DFT results

crystal & space group & case & theory & remark & result \\
\hline
Cd5S2SeTe2 & C2/m & - & PBEsol & - & enthalpy of formation -0.40 eV/atom \\
Hg$_{2}$Cd$_{2}$Se$_{2}$TeS & No. 1 & - & mBEEF & - & calculated bandgap energy 0.34 eV \\
TiMo$_{3}$ & No. 123 & - & PET-OMAD-S (machine-learned potential) & - & Voigt–Reuss–Hill shear modulus 59.05 GPa; isotropic Young's modulus in the Voigt–Reuss–Hill (VRH) scheme 162.2 GPa; C$_{11}$ 285.7 GPa; C$_{12}$ 198.5 GPa; C$_{13}$ 151.9 GPa; C$_{33}$ 338.2 GPa \\
SrMg$_{2}$Sn$_{2}$ & No. 139 & - & PET-OMAD-S (machine-learned potential) & - & bulk modulus B$_{0}$ 39 GPa \\
CdSnAsSb & I212121 & - & PBEsol+D3(BJ) & doubtful: it includes the strain energy of another functional's geometry & enthalpy of formation 0.06 eV/atom \\
B2 CoGa & - & +1% uniaxial deformation along [001] & SG4 & - & softest optical mode frequency at q = 0 (negative if unstable) 245.9 cm-1 \\
Rb$_{3}$Al$_{2}$GaBi$_{3}$H$_{3}$ & No. 146 & uniaxially strained by +3% along [1$\bar{1}$00], zero transverse strain & PBEsol & without LO-TO splitting & top zone-centre optical mode 1543 cm-1 \\
TaNbW$_{2}$C$_{2}$ & No. 6 & - & HSE06 & - & DOS near E$_{F}$ (about ±0.2 eV) 0.330 states/eV per atom \\
CdSnTeO$_{6}$ & No. 149 & - & r²SCAN & - & atomic volume 12.9 Å³ per atom \\
zinc-blende CdSe & - & +1.5% uniaxial deformation along [110] & SevenNet-l3i5 (machine-learned potential) & - & elastic strain energy 0.810 meV atom⁻¹; σ (uniaxial, tension positive) 0.581 GPa \\
Tl7InS4 & P3m1 & - & r²SCAN & - & crystallographic density D$_{x}$ 7.511 g/cm^3; nearest-neighbor distance averaged over all atoms 2.835 angstrom; lattice parameter a 8.277 angstrom; lattice constant c 6.237 angstrom; mean interatomic distance between indium and its 3 nearest neighbouring atoms 2.756 angstrom; mean interatomic distance between thallium and its 3 nearest neighbouring atoms 2.949 angstrom \\
Zr$_{2}$MoAu & No. 225 & lattice parameters set to Ti$_{2}$MoAu values & LDA & - & DOS near E$_{F}$ (about ±0.2 eV) 0.655 states/eV per atom; ⟨v$_{F}$⟩ 4.755 10⁵ m/s \\
K2TlAsBr6 & R3 & - & PBEsol & - & C$_{13}$ 14.23 GPa; C$_{33}$ 16.81 GPa; C$_{44}$ 9.62 GPa; Poisson's ratio (Hill) 0.350; longitudinal sound velocity v$_{l}$ (polycrystalline) 2.487 km s⁻¹; S-wave velocity of the polycrystalline material 1.195 km s⁻¹ \\
Li$_{2}$CrOBr$_{5}$ & No. 8 & - & vdW-DF-cx & doubtful & m$_{h}$* (harmonic average over directions) 3.413 mₑ \\
Cs$_{2}$MgIBr$_{3}$ & No. 71 & - & HSE06 & - & calculated bandgap energy 4.30 eV \\
AlRh & No. 141 & - & r²SCAN & - & (ρλ)_ab 7.660 10⁻¹⁶ Ω m²; ρλ along the c-axis 7.751 10⁻¹⁶ Ω m² \\
KLiAgVTe$_{4}$ & No. 82 & - & r²SCAN & - & enthalpy of formation -0.57 eV/atom \\
CdHgZn2Te2Se2 & P2 & - & PBEsol & - & bulk modulus B$_{0}$ 51 GPa \\
IrO2 & P42/mnm & -3.6% biaxial strain in the (110) plane, other dimensions held & PBEsol & - & DOS near E$_{F}$ (about ±0.2 eV) 0.426 states/eV per atom; ħω_p (directional average) 4.150 eV; directionally averaged resistivity–mean free path product 11.55 10⁻¹⁶ Ω m²; elastic strain energy 78.39 meV atom⁻¹; average in-plane stress (σ$_{xx}$ + σ$_{yy}$)/2 (tensile > 0) -36.47 GPa \\
SrZn2GaSi & I4mm & - & HSE06 & - & bulk modulus B$_{0}$ 62 GPa \\
Li$_{4}$IClBr$_{2}$ & No. 82 & - & HISS & - & calculated bandgap energy 6.04 eV \\
LuGeNO$_{2}$ & No. 74 & - & BEEF-vdW & - & softest optical mode frequency at q = 0 (negative if unstable) -153.5 cm-1 \\
BaIrRhO$_{6}$ & No. 149 & uniaxially strained by +1% along [0001], zero transverse strain & LDA & - & DOS near E$_{F}$ (about ±0.2 eV) 0.679 states/eV per atom; elastic strain energy 0.446 meV atom⁻¹; σ (uniaxial, tension positive) 0.913 GPa \\
Ta$_{2}$VSi$_{2}$ & No. 127 & - & r²SCAN & - & atomic volume 14.8 Å³ per atom \\
V6Mo3AlZn2 & Immm & - & MACE-MPA-0 (machine-learned potential) & - & S-wave velocity of the polycrystalline material 2.875 km s⁻¹; Debye characteristic temperature from elastic data 399.3 K \\
ordered Ta$_{0.75}$Nb$_{0.25}$Pd$_{2}$ & No. 12 & - & PBEsol & - & bulk modulus B$_{0}$ 230 GPa \\
Bi$_{6}$WO$_{12}$ & No. 148 & shear strain of +4.5% between the [1$\bar{1}$00] and [11$\bar{2}$0] directions & HSE06 & - & calculated minimum direct band gap 3.634 eV \\
TaRuBi & No. 216 & - & PBEsol & doubtful & average electronic part of the relative permittivity 22.18; directionally averaged long-wavelength refractive index 4.710 \\
Co6ZnGaSn4 & P6/mmm & - & rMS-RPBEl & - & magnetic moment per atom 0.33 Bohr magnetons per atom \\
TiMo2 & Cmmm & - & BEEF-vdW & - & DOS near E$_{F}$ (about ±0.2 eV) 1.180 states/eV per atom \\
Ag2HfWO6 & R-3 & - & PET-OMAD-S (machine-learned potential) & - & C$_{44}$ 74.40 GPa; Poisson's ratio (Hill) 0.339; longitudinal sound velocity v$_{l}$ (polycrystalline) 5.386 km s⁻¹; S-wave velocity of the polycrystalline material 2.661 km s⁻¹; Debye characteristic temperature from elastic data 388.0 K \\
Cs$_{2}$WO$_{2}$F$_{4}$ & No. 12 & - & optB88-vdW & - & atomic volume 18.9 Å³ per atom \\